Within PBE, BaPI (#9) is found to have a minimum first-shell distance around I of 2.631 Å and a maximum first-shell bond length around iodine of 2.631 Å.
Within r2SCAN+D3(BJ), zirconium titanium iodide (ZrTiI8) (#5) is found to have a minimum first-shell distance around I of 2.574 Å and a maximum first-shell bond length around iodine of 3.031 Å.